Compound	Space group	Theory	dE_g/d ln V of the lowest direct gap (HSE06) [eV]
KBe4P3	P4/mmm	hybrid DFT (HSE06)	0.67